formula & symmetry & system & method & remark & result \\
\hline
reaction Ru(C6H6)(chd)* → Ru(cyclo[CCHCHCHCHCH])(chd)* + H* on Ru(0001) precovered with 1.3 C6H6 per nm² & - & 1.59 nm² cell, chd: 1,3-cyclohexadiene & RPBE//rev-vdW-DF2 & the barrier may be too high, as the path starts above the reactants' lowest state; any barrier to entering the layer is left out & saddle-point energy with respect to the gaseous reactant 1.29 eV \\
diamond cubic Si & Fd-3m & Al on Si's site next to a vacancy of Si, charge 0, spin 1/2, about C2h symmetry, nucleus: Si with 4 Si at 2.34 to 2.36 Å, 2.36 Å from the atom with the most spin, mean of 4 alike & DD-PBE0 on HSE06 geometries & sensitive to the k-mesh & atomic spin population (Voronoi partitioning) 0.018 electrons \\
the aqueous conversion of [Sc(C3H2O4)(H2O)4]⁺ (octahedral, singlet, ligand bound by 2 carboxyl O) to [Sc(C3H2O4)(H2O)6]⁺ (square antiprismatic, singlet, ligand bound by 2 carboxyl O) & - & balanced by liquid water; ligand, in any protonation state: malonate & LC-ωPBE-D3(BJ)/SMD//B3LYP-D4 with no outer waters & not checked against measurements & standard free energy change ΔG° at 25 °C 38.1 kJ/mol \\
Pt$_3$Ge & I4/mcm & structure optimized with r2SCAN & r2SCAN + Boltzmann transport with a constant relaxation time & this method missed its lab check on Hall coefficients for a constant mean free path; the lattice has imaginary phonons at 295 K in one or more functionals & ordinary low-field Hall coefficient R$_H$ for B ∥ a at 295 K (negative for electrons) 5.56 ×10⁻¹⁰ m³/C; initial slope dρ_H/dB of the ordinary Hall resistivity at 295 K for B ∥ c (negative if electron-like) -34.0 ×10⁻¹⁰ m³/C; ordinary Hall coefficient R$_0$ in the weak-field limit at 295 K, averaged over directions (negative for electron-like carriers) -7.62 ×10⁻¹⁰ m³/C \\
hawleyite (cadmium sulphide) & - & interstitial Cr atom & DD-RSH-CAM & a lower state may be missing; less sure for a partly filled d or f shell; this method missed its lab check & (+2/+1) double donor level above the valence band 1.72 eV; (+2/+1) double donor level below the conduction band 0.96 eV \\
amorphous InGaZnO4 (cooled at 270 K/ps) & - & O atom (bonded to 2 Ga and 1 Zn; to 2 Ga and 2 Zn without the defect; 2.29 Å from the defect) at an O vacancy (charge +2; the missing O was bonded to 1 In, 2 Ga and 1 Zn; nearest metals Ga at 2.1 Å, In at 2.2 Å, Ga at 2.3 Å, Zn at 2.4 Å and Ga at 3.6 Å) & LAK on r2SCAN geometries & such values missed their lab check; a learned potential made the glass & oxygen-17 quadrupolar coupling C_Q 5.95 MHz \\
diffusion of the pair of substitutional Fe and a vacancy on Ti sites along the Σ5 (310)[001] symmetric tilt grain boundary in rock-salt TiN & - & - & r2SCAN & not checked against measurements & defect segregation energy with respect to bulk TiN (negative = bound) -1.05 eV \\
low-k organosilicate glass (SiCOH) with a 2:3 CH3:Si ratio (Si$_{27}$C$_{18}$O$_{45}$H$_{54}$ supercell) & - & reaction Si-CH3 + H2O → Si-OH + CH4 of one molecule with one Si-CH3 bond, on average for 3 bonds taken as representative & PBE0-D3(BJ) on r2SCAN+rVV10 geometries & the same calculation in r2SCAN+rVV10 missed its lab check on reaction energies; the glass is a bond-switching model & energy change on reaction (starting from the free gas and the empty glass, by-product lost to the gas phase, negative if energetically favoured) -1.08 eV \\
α-silicon nitride & P31c & interstitial H atom & r2SCAN with HSE06 band edges & a lower state may be missing; the host's gap may be too narrow & (+1/-1) transition level above the valence band 3.74 eV; (+1/-1) transition level below the conduction band 2.39 eV \\
hydroxylated α-Al$_2$O$_3$(0001) with 15.3 bridging OH/nm² & - & reaction O-H* + MgCp2 → O-Mg(C5H5)* + CpH (first ligand exchange), 1.37 nm² surface cell & HSE06-D3(BJ)//r2SCAN+rVV10 & not checked against measurements & adsorption energy before reaction, E(adsorbed) − E(separated) -1.40 eV; overall reaction energy, from separated reactants to separated products -0.48 eV; reaction energy from separated reactants to separated products, best site found -1.49 eV; energy change from separated reactants to products still adsorbed on the surface -1.18 eV; desorption energy E$_{des}$ (gaseous product) 0.70 eV \\
4H-silicon carbide & - & Al–O defect pair (Al$_{\mathrm{Si}}$–O$_{\mathrm{i}}$), 4H polytype, charge -1, on the Si site with 4 C at 1.88 to 1.89 Å, atom: O with 1 C at 1.42 Å, 1 Si at 1.60 Å and 1 Al at 2.20 Å, part of the defect & PBEsol ΔSCF on r2SCAN geometries & such values missed their lab check & O 1s BE shift referenced to the oxygen-on-carbon defect with charge +2 -2.35 eV \\
dehydrated amorphous SiO$_2$ with strained, exposed Si sites and 1.4 free OH/nm² & - & C atom (in C2H6Ga; bonded to 3 H and Ga; one of 2 alike) of reacted GaMe3 (split into C2H6Ga (on O) and CH3 (on Si)), surface concentration Γ = 0.69 nm⁻² & HSE06 ΔSCF on r2SCAN+rVV10 geometries & its lab check passed, but had no case like this; one small patch, and a learned potential made the glass; the surface is metastable, as it has a lower form; other products may be lower & C 1s BE (vs. E$_{vac}$ of the adsorbate-free surface, one-point calibration to experiment) 289.77 eV \\
F-doped amorphous In-Ga-O (one F_O, In:Ga = 1:1) & - & original O-site coordination: 1 Ga + 2 In at 1.84, 2.02 and 2.21 Å, respectively & HSE06 & a learned potential made the glass; not checked against measurements; one site in one model; in a larger cell the conduction band may take its electrons & (+1/-1) transition level below the conduction band -0.62 eV \\
adsorbed Ir monomer on compressively strained Rh(111) (3%, biaxial) & - & - & PBEsol & not checked against measurements; functionals disagree on its spin & E$_d$ (hopping, easiest direction) 0.224 eV \\
uncovered, distorted (100) face of TaN in its cubic phase & - & F atom (in C4F6; bonded to C; F-C 1.29 Å; one of 2 alike) of reacted octafluorocyclobutane (split into C4F6 (on Ta) and 2 × F (on Ta)), surface concentration Γ = 0.65 nm⁻² & PBEsol ΔSCF on r2SCAN+rVV10 geometries & not checked against measurements; the thin slab distorts; the surface is metastable, as it has a lower form; the slab is probably too thin, so it may be 0.4 eV off; other products may be lower & F 1s binding energy plus the adsorbate-free surface's work function minus the 1s binding energy of F bonded to C in gaseous C$_4$F$_8$ -2.18 eV \\
model 2 of the amorphous SiO$_2$/amorphous InGaZnO$_4$ heterostructure & - & In atom (bonded to 1 N at 2.12 Å and 5 O at 2.13 to 2.31 Å; bonded to the added N; 1.8 Å into the amorphous InGaZnO4 from the interface) at N on O's site with added H (charge 0; 0.6 Å into the amorphous InGaZnO4 from the interface) in a stack & PBEsol ΔSCF on HSE06 geometries & atoms' shifts narrowly missed their lab check; one small model of the interface & E$_B$(In 3d, with defect) − E$_B$(In 3d, same atom without defect) -0.09 eV; In 3d chemical shift due to initial-state effects, relative to the same atom in the defect-free system -0.04 eV; In 3d chemical shift due to final-state effects, relative to the same atom in the defect-free system -0.05 eV \\